DFT results

1. RhV2Si2 (space group P4/mbm): OFR2 near-Fermi-level density of states (DOS, window half-width ≈ 0.2 eV) 0.755 states/eV per atom
2. Sb3Ga2N4As (space group R3m): HSE12s near-Fermi-level density of states (DOS, window half-width ≈ 0.2 eV) 0.222 states/eV per atom
3. Ge3S2SeTe3 (space group R3), at the lattice parameters of Hf3S2SeTe3: rVV10 near-Fermi-level density of states (DOS, window half-width ≈ 0.2 eV) 0.600 states/eV per atom
4. Ni2BaSi (space group Pmmn): r2SCAN near-Fermi-level density of states (DOS, window half-width ≈ 0.2 eV) 0.443 states/eV per atom
5. Bi4YLa3 (space group Cmmm), +2.25% shear, axes [100] and [001]: PBEsol near-Fermi-level density of states (DOS, window half-width ≈ 0.2 eV) 0.150 states/eV per atom, elastic strain energy 3.254 meV/atom, shear stress τ 1.361 GPa
6. ZnAu2Ti (space group P4/mmm), at the lattice parameters of ScAu2Zn: HISS near-Fermi-level density of states (DOS, window half-width ≈ 0.2 eV) 0.374 states/eV per atom, spin polarisation in the vicinity of the Fermi level 10.62 %, maximum spin magnetic moment on a single atom 1.101 μB
7. CuAlTe2 (copper aluminum telluride) (space group R-3m): r2SCAN near-Fermi-level density of states (DOS, window half-width ≈ 0.2 eV) 0.409 states/eV per atom, average vF 5.337 10⁵ m/s, ħω_p (directional average) 4.036 eV, in-plane Drude plasma frequency 3.945 eV, c-axis unscreened plasma energy 4.211 eV, bulk resistivity × MFP, directional mean 18.57 10⁻¹⁶ Ω m²
8. WVSe2Te2 (space group P3m1), at the lattice parameters of TaWSe2Te2: r2SCAN+rVV10 near-Fermi-level density of states (DOS, window half-width ≈ 0.2 eV) 0.121 states/eV per atom, spin polarisation in the vicinity of the Fermi level 73.97 %, maximum spin magnetic moment on a single atom 1.185 μB
9. RuB (ruthenium monoboride) (space group Immm): r2SCAN+rVV10 near-Fermi-level density of states (DOS, window half-width ≈ 0.2 eV) 0.292 states/eV per atom, average vF 6.560 10⁵ m/s
10. GeSbTe3 (space group R3m): optB88-vdW near-Fermi-level density of states (DOS, window half-width ≈ 0.2 eV) 0.591 states/eV per atom
11. AlZnPd2 (space group P4/mmm), at the lattice parameters of Pd2AuAl: PBEsol+SOC near-Fermi-level density of states (DOS, window half-width ≈ 0.2 eV) 0.412 states/eV per atom, average vF 6.824 10⁵ m/s
12. Mo2ZrSiC4 (space group P3m1): TPSS near-Fermi-level density of states (DOS, window half-width ≈ 0.2 eV) 0.337 states/eV per atom
13. SnAuLa (space group P63/mmc): LDA near-Fermi-level density of states (DOS, window half-width ≈ 0.2 eV) 0.417 states/eV per atom
14. V5Mo2 (space group I4/mmm): TPSS near-Fermi-level density of states (DOS, window half-width ≈ 0.2 eV) 1.227 states/eV per atom
15. Ti2SSe3 (space group Pm), +1.5% [100] uniaxial strain: HSE06+D3(BJ) near-Fermi-level density of states (DOS, window half-width ≈ 0.2 eV) 0.108 states/eV per atom, elastic strain energy 0.816 meV/atom, uniaxial stress σ (positive in tension) 0.792 GPa
16. Ni2Mo (space group P6/mmm): LAK near-Fermi-level density of states (DOS, window half-width ≈ 0.2 eV) 0.862 states/eV per atom, average vF 4.079 10⁵ m/s
17. Rh3Ge2 (space group P-3m1): PBEsol near-Fermi-level density of states (DOS, window half-width ≈ 0.2 eV) 0.275 states/eV per atom, G_VRH 73.76 GPa, E_Hill 197.2 GPa, elastic stiffness c11 313.6 GPa, elastic stiffness c12 154.9 GPa, elastic stiffness c13 159.9 GPa
18. Nb (niobium metal) (space group Fd-3m): LDA near-Fermi-level density of states (DOS, window half-width ≈ 0.2 eV) 1.056 states/eV per atom
19. orthorhombic IrV, -1% [100] uniaxial strain: PBEsol+SOC (remark: doubtful: the average over energy may be far from the value at the Fermi level itself, and can even change the other way) near-Fermi-level density of states (DOS, window half-width ≈ 0.2 eV) 0.677 states/eV per atom
20. SnPd2SrP (space group I4mm): r2SCAN+SOC near-Fermi-level density of states (DOS, window half-width ≈ 0.2 eV) 0.415 states/eV per atom
21. GaPbS (space group R-3m): optB88-vdW near-Fermi-level density of states (DOS, window half-width ≈ 0.2 eV) 0.583 states/eV per atom
22. ZrSeTe (space group C2/m), -0.8% [100] uniaxial strain: rVV10 near-Fermi-level density of states (DOS, window half-width ≈ 0.2 eV) 0.157 states/eV per atom, elastic strain energy 0.194 meV/atom, uniaxial stress σ (positive in tension) -0.277 GPa
23. ZnGa3Y4 (space group Imm2): HSE06 near-Fermi-level density of states (DOS, window half-width ≈ 0.2 eV) 0.566 states/eV per atom
24. Ti2CAs (space group R3m): PBEsol near-Fermi-level density of states (DOS, window half-width ≈ 0.2 eV) 0.596 states/eV per atom, average vF 3.903 10⁵ m/s, G_VRH 78.51 GPa, E_Hill 205.2 GPa, elastic stiffness c11 238.1 GPa, elastic stiffness c12 146.1 GPa